Calculated properties

Within MACE-MPA-0 (machine-learned potential), Mn2PtGa (Pmmm) (+2% uniaxial strain along [010]) is found to have an energy relative to the unstrained structure of 2.029 meV atom⁻¹ and a σ (uniaxial, tension positive) of 2.411 GPa.

Within DFT-PBE, tetragonal MgNb2O6 (#113) (under uniaxial strain of +1.5% in the [110] direction) is found to have an energy relative to the unstrained structure of 2.450 meV atom⁻¹ and a σ (uniaxial, tension positive) of 4.737 GPa.

wurtzite MgO (P63mc) (-2% biaxial strain in the (10-10) plane) was studied in r2SCAN+D3(BJ), where its energy relative to the unstrained structure equals 4.565 meV atom⁻¹ and its mean biaxial stress (tension positive) equals -2.786 GPa.

InGaZnO4 (R3m) (-1.2% biaxial strain in the (0001) plane) was studied in PET-OMat-S (machine-learned potential), where its energy relative to the unstrained structure equals 2.831 meV atom⁻¹ and its mean biaxial stress (tension positive) equals -3.141 GPa.

monoclinic As6GaIn5 (#8) ((001) biaxial strain, ε = +3.6%) was studied in DFT-PBE, where its energy relative to the unstrained structure equals 22.71 meV atom⁻¹ and its mean biaxial stress (tension positive) equals 3.362 GPa.

Within DFT-PBE, W2Mo (P-3m1) (-1.5% biaxial strain in the (0001) plane) (remark: doubtful) is found to have an energy relative to the unstrained structure of 11.91 meV atom⁻¹.

Within DFT-PBE, rhombohedral ordered ScIn0.5Ga0.5O3 (#146) (under uniaxial strain of -2.25% in the [11-20] direction) is found to have an energy relative to the unstrained structure of 3.852 meV atom⁻¹ and a σ (uniaxial, tension positive) of -4.428 GPa.

rutile O2V (#136) ((110) biaxial strain, ε = +1.2%) was studied in DFT-PBEsol (remark: doubtful), where its energy relative to the unstrained structure equals 5.163 meV atom⁻¹.

tetragonal BW2 (#140) ((001) biaxial strain, ε = -3%) was studied in PET-OMat-S (machine-learned potential), where its energy relative to the unstrained structure equals 37.34 meV atom⁻¹ and its mean biaxial stress (tension positive) equals -16.75 GPa.

Co2Ni3Cu2 (Cm) (-0.8% uniaxial strain along [001]) was studied in EAM (force field), where its energy relative to the unstrained structure equals 0.300 meV atom⁻¹ and its σ (uniaxial, tension positive) equals -1.063 GPa.

hexagonal CuInTb (#189) ((0001) biaxial strain, ε = -2.25%) was studied in PET-OMat-S (machine-learned potential), where its energy relative to the unstrained structure equals 6.752 meV atom⁻¹ and its mean biaxial stress (tension positive) equals -1.927 GPa.

orthorhombic Mo6Ti (#69) ((010) biaxial strain, ε = -2.4%) was studied in EAM (force field), where its energy relative to the unstrained structure equals 25.47 meV atom⁻¹ and its mean biaxial stress (tension positive) equals -11.17 GPa.

W3Mo5 (Cmm2) (+2.4% uniaxial strain along [100]) was studied in EAM (force field), where its energy relative to the unstrained structure equals 10.29 meV atom⁻¹ and its σ (uniaxial, tension positive) equals 8.561 GPa.

Within PET-OMAD-S (machine-learned potential), tetragonal Al8CoLu2 (#123) (applied [100]–[001] shear of +1.5%) is found to have an energy relative to the unstrained structure of 0.768 meV atom⁻¹ and a shear stress of 0.955 GPa.

tetragonal B2FeNi (#119) (under biaxial strain of +3.6% in the (100) plane, other dimensions fixed) was studied in PET-OMat-S (machine-learned potential), where its energy relative to the unstrained structure equals 35.10 meV atom⁻¹ and its mean biaxial stress (tension positive) equals 17.80 GPa.

monoclinic ordered Mg0.5Zn0.5O (#12) (uniaxially strained by -3.6% along [100], zero transverse strain) was studied in DFT-PBEsol, where its energy relative to the unstrained structure equals 13.86 meV atom⁻¹ and its σ (uniaxial, tension positive) equals -12.19 GPa.